First-principles data

[Ti(C₃H₆NO₃)(OH)₃(H₂O)] in aqueous solution, distorted octahedral, singlet, ligand bound by 1 amine N and 1 carboxyl O, protonated at alcohol O; ligand, in any protonation state: L-serinate; ωB97M-V/SMD//B3LYP-D4 with no outer waters; net atomic charge of titanium from intrinsic atomic orbitals: 1.46 e; intrinsic atomic orbital charge on the L-serinate ligand: -0.38 e; IAO group charge averaged over the hydroxide ligands: -0.39 e; aqua ligand charge (IAO): 0.08 e; intrinsic atomic orbital (IAO) charge of the most positive hydrogen: 0.424 e